First-principles data

Task: estimate the DD-PBE0 on HSE06 geometries result for the Li_Ga–F_O pair in beta-gallium oxide (charge +2, spin 3/2, on the Ga site with 4 O at a mean 1.84 Å and the O site with 4 Ga at a mean 2.01 Å, about Cs symmetry, nucleus: Ga with 6 O at 1.93 to 2.06 Å, 4.4 Å from the atom with the most spin, mean of 2 alike) (remark: the ground state is unsure; the isotropic part lacks core polarization).
Answer: isotropic ⁶⁹Ga hyperfine coupling a -18.3 MHz and axial ⁶⁹Ga hyperfine coupling b (A∥ = a + 2b) -0.19 MHz

Task: estimate the HSE result for the Ga_Al–Ca_Al pair in 2H-aluminum nitride (charge 0, spin 1/2, about C1 symmetry, nucleus: Al with 4 N at 1.86 to 1.90 Å, 1.9 Å from the atom with the most spin) (remark: the isotropic part lacks core polarization).
Answer: principal ²⁷Al hyperfine value (smallest in size) -25.8 MHz, principal ²⁷Al hyperfine value (middle in size) -27.9 MHz and principal ²⁷Al hyperfine value (largest in size) -28.8 MHz

Task: estimate the rev-vdW-DF2 result for the surface reaction SiBr2I2_ads → SiBrI2_ads + Br_ads on C54-type TiSi2(131) terminated by both Si and Ti atoms (axis convention a < b < c) (remark: this method missed its lab check; it probably has a faster way to split; an earlier saddle may be higher; a reactant or product has no intact minimum).
Answer: energy of the transition state relative to the gas-phase reactant -2.81 eV

Q: What does r2SCAN + T-matrix and Boltzmann transport give for Co on Si's site in zinc-blende GeSi (F-43m) (ordered model, neutral, 1 unpaired electron, 1e20 defects/cm³) (remark: this method missed its lab check; leaves out scattering by the defect's spin or reorientation; rough, as its electronic state depends on the k-points; the real, disordered material conducts heat much less well)?
A: The mean phonon-defect scattering rate (0.5 THz) is 0.19 ns⁻¹, the mean phonon-defect scattering rate (1 THz) is 4.7 ns⁻¹, the mean phonon-defect scattering rate (1.5 THz) is 80 ns⁻¹, the mean phonon-defect scattering rate (2 THz) is 220 ns⁻¹, the mean phonon-defect scattering rate (3 THz) is 100 ns⁻¹ and the mean phonon-defect scattering rate (4 THz) is 82 ns⁻¹.

Q: What does dielectric-dependent range-separated hybrid r2SCAN give for an adjacent Nb-on-W and C-on-S substitution pair in suspended monolayer 2H-WS2 (remark: such values missed their lab check)?
A: The transition level above valence band (+1/0) is 0.20 eV, the transition level below conduction band (+1/0) is 2.73 eV, the transition level relative to the vacuum level (+1/0) is -6.23 eV, the transition level above valence band (0/-1) is 1.13 eV, the transition level below conduction band (0/-1) is 1.80 eV and the transition level relative to the vacuum level (0/-1) is -5.30 eV.

Q: What does PBEsol on rescaled r2SCAN geometries give for a freestanding 3.96-nm-thick (010)-oriented thin film of zirconium disilicide (ZrSi2) (Cmcm) (26 atomic layers, both faces Si-terminated and cut 2.14 Å above the next Zr layer) (remark: not checked against measurements)?
A: The excess energy over the bulk crystal (0 K, surplus atoms referred to diamond Si) is 0.098 eV/atom and the excess energy per nominal surface area (0 K, surplus atoms referred to diamond Si) is 1.89 J/m².

Task: estimate the r2SCAN+rVV10 result for a loss peak (mostly the O-H stretch of weakly hydrogen-bonded OH bonded to Si; the higher in wavenumber of 2 such) in the infrared difference spectrum (after less before, reacting groups only, field normal to the surface, 20 cm-1 line width) of the step O-H* + MoCl5 → O-MoCl4* + HCl on α-cristobalite SiO2(101) surface with 4.9 single silanol groups per nm² (1.6 nm² cell) (remark: such values missed their lab check in r2SCAN+rVV10; the product may have lower forms).
Answer: harmonic wavenumber 3772 cm-1

Task: estimate the PBEsol ΔSCF on r2SCAN+rVV10 geometries result for an S atom (in a molecule with no bond to the surface; bonded to 2 C) of intact adsorbed thiophene on amorphous HfO2 with 6.7 OH groups/nm² (coverage 0.84 per nm²) (remark: its lab check passed, but had no case like this; one small patch, and a learned potential made the glass).
Answer: core-level S 2p3/2 binding energy (from the vacuum level of the adsorbate-free surface, calibrated to one measured line) 168.83 eV

Task: estimate the r2SCAN with HSE06 band edges result for Cd_Zn in ordered Mg0.125Zn0.875Se (F-43m) (an ordered alloy, on the 4b site with 4 Se neighbours at a mean 2.47 Å, with the pure elements as reservoirs) (remark: not checked against measurements).
Answer: formation energy with Fermi level in mid gap 0.24 eV and most stable charge with Fermi level in mid gap 0.00 e

Task: estimate the PBE0-D3(BJ)/SMD//B3LYP-D4 result for the Si-O bond-breaking step in wet etching of borosilicate glass (cluster model Si(OH)3-OB(OH)3⁻) by aqueous H2F3⁻ (3 further explicit waters, etchant at 1 mol/L, associative path) (remark: this method missed its lab check; the change with temperature is unreliable; continuum solvation is poor at so high a charge).
Answer: log10 of the Eyring rate per bond in s⁻¹ (80 °C, 1 mol/L of etchant) 4.2

Task: estimate the HSE06 on r2SCAN geometries result for an O atom (bonded to 2 Ga and 2 Zn; 2.68 Å from the defect) at interstitial H (charge -1; as H on metal; nearest metals Ga at 1.7 Å, Zn at 1.8 Å, Ga at 2.2 Å, Zn at 3.0 Å and Ga at 3.1 Å) in amorphous Ga-Zn oxide (Ga:Zn = 2:1) (remark: such values missed their lab check; a learned potential made the glass; usually not the lowest form at this charge).
Answer: quadrupole coupling C_Q of ¹⁷O -2.06 MHz

Q: What does HSE give for N on O's site next to N on O's site in HfZrO4 (Pc) (polar orthorhombic phase, Hf and Zr in alternate (001) planes, charge +1, spin 1/2, on the O site with 1 Hf and 2 Zr at a mean 2.11 Å and the O site with 1 Hf and 2 Zr at a mean 2.11 Å, about C1 symmetry, nucleus: Zr with 6 O at 2.11 to 2.34 Å and 1 N at 2.19 Å, 3.03 Å from the atom with the most spin)?
A: The net f spin on the atom (in its PAW sphere) is 0.001 electrons.

Q: What does DD-r2SCAN give for C_i in monoclinic zirconia (P2_1/c) (net spin 0 μB at charge +4 and 1 μB at charge +3, in a metastable form at charge +3) (remark: one charge is never the lowest (negative U); the host also self-traps holes; such barriers missed their lab check, and real ones can be far lower)?
A: The classical capture barrier from the configuration-coordinate curves (hole capture at charge +3) is 0.23 eV and the Marcus capture barrier (hole capture at charge +3) is 0.31 eV.

Task: estimate the r²SCAN result for an In atom (bonded to 6 O; 2.86 Å from the defect) at interstitial H (charge -1; as a hydroxyl; nearest metals Ga at 2.4 Å, In at 2.5 Å, In at 2.6 Å, In at 2.6 Å and In at 2.9 Å) in amorphous In-Ga-O with In:Ga = 2:1 (remark: not checked against measurements; a learned potential made the glass; it may ionize in a larger cell; metals trap two of the electrons, and in HSE06 such forms are almost never as stable as charge +1; without the cell's charged background, about 0.2 eV higher per unit of positive charge; with the core hole its sign may differ).
Answer: initial-state In 1s binding-energy shift (relative to its element's mean in the defect-free film) 0.09 eV and initial-state In 1s binding-energy shift (relative to the same atom without the defect) -0.17 eV

Task: estimate the LAK on r2SCAN geometries result for rutile GeO2 (P42/mnm) with W on 2.08% of the Ge sites (7.5×10²⁰ cm⁻³) (periodic array of neutral dopants, at the undoped r2SCAN lattice, site symmetry mmm, no spin-orbit coupling) (remark: not checked against measurements; another form is close in energy, and other methods may prefer it).
Answer: share of the conduction band edge on W 0.3 % and spin splitting of the conduction band edge (minority minus majority) 0.010 eV

Q: What does DD-RSH-CAM give for Pt_i in zinc telluride (ZnTe) (F-43m) (remark: a lower state may be missing; a charge may not be stable; this method missed its lab check on levels)?
A: The zero phonon line (electron capture at charge +1) is 2.47 eV, the relaxation energy (electron capture at charge +1) is 0.17 eV, the mean phonon energy (electron capture at charge +1) is 20 meV, the lower bound on the Huang Rhys factor (electron capture at charge +1) is 8.7, the classical barrier to nonradiative capture (electron capture at charge +1) is 7.56 eV and the emission peak if radiative (electron capture at charge +1) is 2.29 eV.

Task: estimate the r2SCAN+rVV10 result for monoclinic (P21/c) ZrO2 with Y on 3.12% of cation sites and Cl on 1.56% of anion sites (stress-free, one quasi-random Zr31YO63Cl cell) (remark: not checked against measurements).
Answer: mean optical permittivity 4.91

Q: What does r²SCAN give for Cr_Zn in sphalerite (zinc sulfide) (net spin 4 μB at charge 0 and 5 μB at charge -1) (remark: this method missed its lab check)?
A: The transition level above valence band (0/-1) is 2.11 eV and the transition level below conduction band (0/-1) is 0.60 eV.
Experiment gives ZnS (phase not stated) a defect level above the valence band of 2.48 eV (for Cr, acceptor (-/0), substitutional on cation site).

Task: estimate the vdW-DF2 result for aniline adsorbed on bare TaC(100) (coverage 0.78 per nm², intact) (remark: the same calculation in r2SCAN+rVV10 missed its lab check).
Answer: adsorption energy (negative if bound) -1.09 eV

Task: estimate the GGA-PBEsol result for the band of the bend of NH bonded to two Si (mixed with the rock of BH2 bonded to B and N; the 3rd highest in wavenumber of 3 such; one mode per cell) at the reacting site after the step N-H* + B2H6 → N-B2H5* + H2 on β-Si3N4(0001) with 6.0 NH2/nm² and 6.0 NH/nm² (1.5 nm² cell) (remark: not checked against measurements; the product may have lower forms).
Answer: infrared intensity (per cell, field normal to the surface) 2.1 km/mol

Q: What does r2SCAN+rVV10 give for the etch step HF(g) → F (on 1 Cu) + H (on 1 O), with the surface's Cu-Cu, Cu-Cu and Cu-Cu formed, and Cu-Cu, Cu-Cu, Cu-Cu, Cu-Cu, Cu-Cu and Cu-Cu parted (HF splitting its H-F bond, starting over Cu and O) on Cu2O(111) (clean surface) (1.24 nm² cell) (remark: the starting surface has a lower form; the surface is metastable, as it has a lower form; charges from the smooth valence density)?
A: The total Bader charge of the atoms that came from the gas (with the products adsorbed) is -0.03 e.

Q: What does r2SCAN+rVV10 give for calcium and niobium co-doped HfO2, antipolar orthorhombic phase (Pbca), at 3.12% and 6.25% of cation sites, respectively (stress-free, one quasi-random Hf29Nb2CaO64 cell) (remark: not checked against measurements)?
A: The shortest edge of the pseudocubic cell is 4.990 Å, the middle edge of the pseudocubic cell is 5.051 Å and the longest edge of the pseudocubic cell is 5.220 Å.

Q: What does PBEsol ΔSCF on HSE06 geometries give for an In atom (bonded to 4 O at 2.04 to 2.12 Å and 1 F at 2.21 Å; bonded to the added F; 0.7 Å into the amorphous HfO2 from the interface) at an O vacancy with added F (charge +1; 2.3 Å into the amorphous HfO2 from the interface) in a stack of a-HfO2/a-In2O3 stack (remark: atoms' shifts narrowly missed their lab check; one small model of the interface)?
A: The core-level In 3d binding-energy shift (relative to the same atom without the defect) is 0.45 eV, the initial-state part of the In 3d shift (relative to the same atom without the defect) is 0.41 eV and the final-state (screening) part of the In 3d shift (relative to the same atom without the defect) is 0.04 eV.

Task: estimate the binary-encounter-Bethe (BEB) theory on G0W0 levels//ωB97X-D3(BJ) result for gaseous TaH2F2 (name: difluorodihydridotantalum) (remark: not checked against measurements).
Answer: total electron-impact ionization cross section at 10 eV 0.186 Å², total electron-impact ionization cross section at 12 eV 0.403 Å², total electron-impact ionization cross section at 15 eV 1.22 Å², total electron-impact ionization cross section at 20 eV 2.89 Å², total electron-impact ionization cross section at 30 eV 5.31 Å² and total electron-impact ionization cross section at 50 eV 7.26 Å²